First-principles data

Formula  Symmetry  Theory  Result
K3TaCl2F6  P-3m1, no. 164  r2SCAN  first-neighbor distance r(Ta–F) 1.91 Å; first-neighbor distance r(K–F) 2.94 Å; first-neighbor distance r(K–Cl) 3.10 Å
BaSr2Pd  Cmcm  r²SCAN+rVV10  first-neighbor distance r(Ba–Pd) 3.14 Å; first-neighbor distance r(Sr–Pd) 3.22 Å
CoRhPd  P3m1, no. 156  r2SCAN  first-neighbor distance r(Co–Rh) 2.54 Å; first-neighbor distance r(Co–Pd) 2.63 Å
La3MgAl8  R3m, no. 160  r2SCAN  minimum Al–Al interatomic distance 2.82 Å; first-neighbor distance r(La–Al) 3.28 Å; first-neighbor distance r(Mg–Al) 3.30 Å
Ba4GdMn3O12  R-3m, no. 166  r²SCAN+U  first-neighbor distance r(Mn–O) 1.83 Å; first-neighbor distance r(Gd–O) 2.22 Å; first-neighbor distance r(Ba–O) 2.83 Å
Nb6RuIr5  C2/m, no. 12  r2SCAN  first-neighbor distance r(Nb–Ir) 2.78 Å; first-neighbor distance r(Nb–Ru) 2.78 Å
Ba3Pt4Ge4  Immm, no. 71  r2SCAN  minimum Ge–Ge interatomic distance 2.50 Å; first-neighbor distance r(Pt–Ge) 2.55 Å; first-neighbor distance r(Ba–Pt) 3.34 Å
Na2AgPaTe4  P2/m  r²SCAN+rVV10  first-neighbor distance r(Pa–Te) 2.95 Å; first-neighbor distance r(Ag–Te) 3.04 Å; first-neighbor distance r(Na–Te) 3.13 Å
Rh6PtAl  C2/m, no. 12  r2SCAN  first-neighbor distance r(Rh–Al) 2.63 Å; minimum Rh–Rh interatomic distance 2.64 Å; first-neighbor distance r(Rh–Pt) 2.70 Å
ordered Hf0.5Zr0.5Ru  Fm-3m, no. 225  r2SCAN  first-neighbor distance r(Hf–Ru) 2.81 Å; first-neighbor distance r(Zr–Ru) 2.81 Å
Cs2RbHgH5  I4/mcm, no. 140  r2SCAN  first-neighbor distance r(Hg–H) 1.80 Å; first-neighbor distance r(Cs–H) 3.05 Å; first-neighbor distance r(Rb–H) 3.13 Å
TaS2  C2/m  r²SCAN+rVV10  first-neighbor distance r(Ta–S) 2.41 Å
InAlSnF6  Cm  r²SCAN+rVV10  first-neighbor distance r(Al–F) 1.76 Å; first-neighbor distance r(Sn–F) 2.21 Å; first-neighbor distance r(In–F) 2.39 Å
AgIn3Bi2  Cmcm, no. 63  r²SCAN+rVV10  first-neighbor distance r(Ag–In) 2.72 Å; first-neighbor distance r(Ag–Bi) 3.14 Å; minimum In–In interatomic distance 3.23 Å
BaSr2PtO6  P21/c  r2SCAN  first-neighbor distance r(Pt–O) 1.95 Å; first-neighbor distance r(Sr–O) 2.48 Å; first-neighbor distance r(Ba–O) 2.51 Å
Ti2Co2Rh2ZnAl  P-4m2, no. 115  r2SCAN  first-neighbor distance r(Rh–Al) 2.56 Å; first-neighbor distance r(Ti–Rh) 2.56 Å; first-neighbor distance r(Ti–Co) 2.57 Å; first-neighbor distance r(Co–Zn) 2.58 Å
Sc4GaC2Bi  P-6m2, no. 187  r2SCAN  first-neighbor distance r(Sc–C) 2.26 Å; first-neighbor distance r(Sc–Ga) 3.00 Å; first-neighbor distance r(Sc–Bi) 3.21 Å
Mg5In6Ga  Immm, no. 71  r2SCAN  first-neighbor distance r(Mg–Ga) 3.06 Å; first-neighbor distance r(Mg–In) 3.10 Å
SrAg2BiF8  P-1  r2SCAN  first-neighbor distance r(Ag–F) 2.19 Å; first-neighbor distance r(Bi–F) 2.32 Å; first-neighbor distance r(Sr–F) 2.47 Å
PaTi6Sn4  R-3m, no. 166  r2SCAN  minimum Ti–Ti interatomic distance 2.79 Å; first-neighbor distance r(Ti–Sn) 2.86 Å; first-neighbor distance r(Pa–Sn) 3.01 Å
K3Pm3ZrS8  R-3m, no. 166  r²SCAN+rVV10  first-neighbor distance r(Zr–S) 2.61 Å; first-neighbor distance r(Pm–S) 2.80 Å; first-neighbor distance r(K–S) 3.17 Å
Sr4Pt2Bi5  P2/m, no. 10  r²SCAN+rVV10  minimum Pt–Pt interatomic distance 2.68 Å; first-neighbor distance r(Pt–Bi) 2.73 Å; minimum Bi–Bi interatomic distance 3.15 Å; first-neighbor distance r(Sr–Pt) 3.28 Å
C10H12O3N2  P1  r²SCAN+rVV10  first-neighbor distance r(H–N) 1.02 Å; first-neighbor distance r(C–H) 1.07 Å; first-neighbor distance r(C–N) 1.17 Å; minimum C–C interatomic distance 1.20 Å; first-neighbor distance r(C–O) 1.21 Å
GdNb2N4  Cmcm, no. 63  r2SCAN  first-neighbor distance r(Nb–N) 2.02 Å; first-neighbor distance r(Gd–N) 2.38 Å